hybrid DFT (HSE06) predicts that the (001) surface plane of tetragonal YScN<sub>2</sub> in I4<sub>1</sub>/amd (11.6 Å thick) has an electron affinity of 2.65 eV.
HISS+SOC predicts that the (100) surface plane of orthorhombic Al<sub>5</sub>P<sub>2</sub>AsSb<sub>2</sub> in Imm2 (6.1 Å thick) has an electron affinity of 4.91 eV.
hybrid DFT (HSE06) gives the (100) surface plane of tetragonal Pb<sub>2</sub>CdSSe<sub>2</sub> in I4mm (8.4 Å thick) an electron affinity of 3.50 eV.
DFT (PBEsol) predicts that the (001) surface plane of orthorhombic magnesium orthogermanate in Fddd (13.5 Å thick) has an electron affinity of 3.85 eV.
MGGAC predicts that an atomically thin sheet of monoclinic Al<sub>2</sub>S<sub>2</sub>Se in C2/m (N = 4 layers) has an electron affinity of 3.47 eV.
hybrid DFT (HSE06) gives the (001) surface plane of orthorhombic magnesium orthosilicate in Fddd (10.8 Å thick) an electron affinity of 2.86 eV.
hybrid DFT (HSE06) predicts that the (10-10) surface plane of hexagonal Ga<sub>2</sub>AlSb<sub>3</sub> in P6<sub>3</sub>mc (7.5 Å thick) has an electron affinity of 3.84 eV.
r²SCAN+D3(BJ)-ATM gives the (001) surface of BaAgF5 in P-1 (7.6 Å film) an electron affinity of 6.80 eV.
DFT-LDA gives the (100) surface plane of monoclinic CaInO<sub>2</sub>Cl in C2/m (5.4 Å thick) an electron affinity of 5.71 eV.
hybrid DFT (HSE06) gives an atomically thin sheet of Hf<sub>2</sub>TiS<sub>6</sub> an electron affinity of 5.22 eV.
N12-SX gives the (110) surface plane of orthorhombic InAlAsSb in Pmn2<sub>1</sub> (11.2 Å thick) an electron affinity of 3.46 eV.
WC predicts that the (001) surface of Na4LiI5 in Immm (11.2 Å film) has an electron affinity of 2.13 eV.